Simulation summary

transition-state theory on r2SCAN+rVV10 gives the reaction [C7H5O2]* + MoCl5 → Cl* + [C7H5O2]MoCl4 at a full inhibitor layer of benzoic acid (bound by PhCOOH + NH2* → C7H5O2* + NH3; 4.3 per nm²) on a-Si3N4 surface bearing 4.3 NH2 groups and 4.3 NH groups per nm² (in-plane cell area 1.16 nm², pressure of the gas 10 Pa) (remark: not checked against measurements; from a constrained structure, not a true saddle; its edge-sharing tetrahedra may be unusually reactive; one patch of a glass that a learned potential made; the slab has a lower form; with estimated vibrations) a log10 of the frequency factor for reaction of the adsorbed molecule in s⁻¹ at 400 °C of 10.7 and a lg(k/s⁻¹) for the reaction starting from the adsorbed state, 400 °C of -20.6. transition-state theory on r2SCAN+rVV10 gives the reaction HfCp(OMe)3 → Hf(C5H5)(OMe)2* + OMe* (HfCp(OMe)3 = (cyclopentadienyl)trimethoxohafnium) on amorphous HfO2 with 6.7 OH/nm² (in-plane cell area 1.19 nm², pressure of the gas 10 Pa) (remark: this method missed its lab check on sticking probabilities; a lower path may exist; one patch of a glass that a learned potential made; with estimated vibrations) a log10 of the frequency factor for reaction of the adsorbed molecule in s⁻¹ at 250 °C of 13.7 and a lg(k/s⁻¹) for the reaction starting from the adsorbed state, 250 °C of 1.1. transition-state theory on r2SCAN+rVV10 predicts that the reaction [C4H9S]* + Ru(EtCp)(NC4H4) → EtCp* + [C4H9S]Ru(NC4H4) (Ru(EtCp)(NC4H4) = (ethylcyclopentadienyl)(pyrrolyl)ruthenium) at a full inhibitor layer of butanethiol (bound by BuSH → C4H9S* + ½ H2; 5.7 per nm²) on bare ruthenium(0001) (in-plane cell area 1.57 nm², pressure of the gas 10 Pa) (remark: not checked against measurements; a structure isn't fully relaxed; an inhibitor lifts off the surface, over an unknown barrier; from a constrained structure, not a true saddle; its electronic state is in doubt; with estimated vibrations) has a log10 of the frequency factor for reaction of the adsorbed molecule in s⁻¹ at 250 °C of 12.9 and a lg(k/s⁻¹) for the reaction starting from the adsorbed state, 250 °C of -43.3. transition-state theory on r2SCAN+rVV10 predicts that the reaction O-H* + AlMe2(OiPr) → O-AlMe2* + iPrOH (AlMe2(OiPr) = isopropoxodimethylaluminium) at a full inhibitor layer of bis(dimethylamino)dimethylsilane (bound by SiMe2(NMe2)2 + H* → SiC4H12N* + C2H7N; 1.8 per nm²) on amorphous Al2O3 with 7.2 OH per nm² (1.11 nm² cell, gas at 10 Pa) (remark: not checked against measurements; one patch of a glass that a learned potential made; the slab has a lower form; with estimated vibrations) has a log10 of the frequency factor for reaction of the adsorbed molecule in s⁻¹ at 250 °C of 14.8 and a lg(k/s⁻¹) for the reaction starting from the adsorbed state, 250 °C of 0.2. transition-state theory on r2SCAN+rVV10 gives the reaction [C2H5O]* + MoF6 → F* + [C2H5O]MoF5 at a full inhibitor layer of ethanol (bound by EtOH + OH* → C2H5O* + H2O; 3.4 per nm²), less one molecule per cell, on amorphous SiO2 with 4.1 OH/nm² (in-plane cell area 1.45 nm², pressure of the gas 10 Pa) (remark: not checked against measurements; one patch of a glass that a learned potential made; the slab has a lower form; with estimated vibrations) a log10 of the frequency factor for reaction of the adsorbed molecule in s⁻¹ at 400 °C of 10.5 and a lg(k/s⁻¹) for the reaction starting from the adsorbed state, 400 °C of 3.1. transition-state theory on r2SCAN+rVV10 predicts that the reaction [C4H10O3P]* + Mo(cht)(CO)3 → [C4H10O3P]Mo(cht)(CO)2* + CO (Mo(cht)(CO)3 = tricarbonyl(cycloheptatriene)molybdenum) at a full inhibitor layer of butylphosphonic acid (bound by BuPO3H2 → PC4H10O3* + ½ H2; 5.9 per nm²) on bare molybdenum(110) (in-plane cell area 1.54 nm², pressure of the gas 10 Pa) (remark: not checked against measurements; from a constrained structure, not a true saddle; with estimated vibrations) has a log10 of the frequency factor for reaction of the adsorbed molecule in s⁻¹ at 250 °C of 9.7 and a lg(k/s⁻¹) for the reaction starting from the adsorbed state, 250 °C of -58.2. transition-state theory on r2SCAN+rVV10 gives the reaction HfCl4 → HfCl3* + Cl* at a full inhibitor layer of pyrrole (bound by pyrrole → C4H4N* + ½ H2; 4.7 per nm²) on bare tungsten(110) (in-plane cell area 1.48 nm², pressure of the gas 10 Pa) (remark: not checked against measurements; with estimated vibrations) a log10 of the frequency factor for reaction of the adsorbed molecule in s⁻¹ at 250 °C of 11.3 and a lg(k/s⁻¹) for the reaction starting from the adsorbed state, 250 °C of -0.9. transition-state theory on r2SCAN+rVV10 predicts that the reaction Ru(chd)(CO)3 → C9H7O3Ru* + H* (by C-H scission, on the surface's metal atoms; Ru(chd)(CO)3 = tricarbonyl(1,3-cyclohexadiene)ruthenium) at a full inhibitor layer of butylphosphonic acid (bound by BuPO3H2 → PC4H10O3* + ½ H2; 5.6 per nm²) on clean TiN(100) surface (in-plane cell area 1.78 nm², pressure of the gas 10 Pa) (remark: not checked against measurements; a surface atom is drawn up, over an unknown barrier; from a constrained structure, not a true saddle; its electronic state is in doubt; with estimated vibrations) has a log10 of the frequency factor for reaction of the adsorbed molecule in s⁻¹ at 250 °C of 12.3 and a lg(k/s⁻¹) for the reaction starting from the adsorbed state, 250 °C of -79.6. transition-state theory on r2SCAN+rVV10 gives the reaction O-H* + MoO2Cl2 → O-MoOCl2(OH)* at a full inhibitor layer of aniline (bound by aniline + OH* → C6H6N* + H2O; 3.9 per nm²), less one molecule per cell, on amorphous Ta2O5 with 4.7 OH per nm² (1.27 nm² cell, gas at 10 Pa) (remark: not checked against measurements; an unconfirmed saddle; one patch of a glass that a learned potential made; the slab has a lower form; with estimated vibrations) a log10 of the frequency factor for reaction of the adsorbed molecule in s⁻¹ at 400 °C of 12.1 and a lg(k/s⁻¹) for the reaction starting from the adsorbed state, 400 °C of 5.0. transition-state theory on r2SCAN+rVV10 gives the reaction HfCp(NMe2)3 → C11H22HfN3* + H* (by C-H scission; HfCp(NMe2)3 = (cyclopentadienyl)tris(dimethylamido)hafnium) at a full inhibitor layer of butylphosphonic acid (bound by BuPO3H2 → PC4H10O3* + ½ H2; 5.4 per nm²), less one molecule per cell, on bare Cu(111) (1.48 nm² cell, gas at 10 Pa) (remark: not checked against measurements; a surface atom is drawn up, over an unknown barrier; from a constrained structure, not a true saddle; the inhibitors move aside, over an unknown barrier; the reference layer relaxed to a lower form; with estimated vibrations) a log10 of the frequency factor for reaction of the adsorbed molecule in s⁻¹ at 250 °C of 12.7 and a lg(k/s⁻¹) for the reaction starting from the adsorbed state, 250 °C of -15.6.